Simulation summary

Q: What does optB86b-vdW give for TlPd₅As [P4/mmm]?
A: The calculated band gap is 0.00 eV.